{"formula": "Hf2Ta3N5", "sg": "R-3m", "xc": "GGA-PBEsol", "density [g/cm³]": 14.92, "mean distance to the nearest neighbour [Å]": 2.206, "lattice constant a [Å]": 3.131, "lattice constant c [Å]": 38.13, "mean distance from the Ta site to its 6 nearest neighbours [Å]": 2.203}
{"formula": "Cu6AuSn", "sg": "P4/mmm", "xc": "GGA-PBE", "density [g/cm³]": 10.21, "mean distance to the nearest neighbour [Å]": 2.697, "lattice constant a [Å]": 3.867, "lattice constant c [Å]": 7.580, "mean distance from the Au site to its 12 nearest neighbours [Å]": 2.702}
{"formula": "Nb2Te", "sg": "P-3m1", "xc": "DFT-LDA", "density [g/cm³]": 8.982, "mean distance to the nearest neighbour [Å]": 2.785, "lattice constant a [Å]": 3.276, "lattice constant c [Å]": 18.71, "mean distance from the Nb site to its first shell of neighbours [Å]": 2.780}
{"formula": "SnC7", "sg": "P-43m", "xc": "GGA-PBE", "density [g/cm³]": 5.165, "mean distance to the nearest neighbour [Å]": 1.718, "lattice constant a [Å]": 4.025, "mean distance from the C site to its 4 nearest neighbours [Å]": 1.723}